Calculated properties

Sc6Pt5Sn (space group P2/m), 119Sn Mössbauer spectrum by DFT-r2SCAN → Sn isomer shift relative to CaSnO<sub>3</sub> or SnO<sub>2</sub> 1.84 mm/s, QS(Sn) 0.33 mm/s, V<sub>zz</sub>(Sn) -3.65 ×10²¹ V/m², tin electric field gradient (EFG) asymmetry parameter 0.78
Sn<sub>2</sub>TlSbO<sub>8</sub> (space group Cmmm, no. 65) by DFT-r2SCAN → energy above the convex hull 27 meV/atom, atomisation energy per atom 4.35 eV per atom, D<sub>calc</sub> 7.67 g/cc, formation energy E<sub>f</sub> calculated with spin–orbit coupling (SOC) -1.515 eV per atom
In<sub>3</sub>Zn<sub>2</sub>Ti<sub>7</sub> (space group Fmmm, no. 69) by DFT-r2SCAN → electronic DOS at the Fermi energy 0.54 per eV per atom
Co<sub>3</sub>Fe<sub>5</sub> (space group Pmmm, no. 47) by DFT-r2SCAN → mean atomic volume 11.4 Å3/atom
CaSr<sub>2</sub>F<sub>7</sub> (space group C2/m, no. 12) by DFT-r2SCAN → F 2p electron count per atom (filled states) 5.7, occupied F 2p band center relative to the valence band maximum -1.33 eV
C5H5F5O2Zn (space group P-1) by r2SCAN+rVV10 shifted to the HSE06 gap → long-wavelength limit of the optical refractive index n<sub>∞</sub> 1.55, high-frequency dielectric constant ε<sub>∞</sub> 2.41, refractive index at a wavelength of 589 nm 1.57, birefringence in the long-wavelength limit 0.074, birefringence at 589 nm 0.080, constringence 46
RuBaO<sub>5</sub> (space group R-3c, no. 167) by r2SCAN shifted to the HSE06 gap → n<sub>o</sub>(589 nm) 3.17, refractive index along the c axis at 589 nm 2.63
IrMn<sub>5</sub>V<sub>6</sub> (space group Immm, no. 71) by DFT-r2SCAN → N(E<sub>F</sub>) including spin-orbit coupling 0.53 per eV per atom, cohesive energy E<sub>c</sub> including the spin-orbit interaction 4.48 eV per atom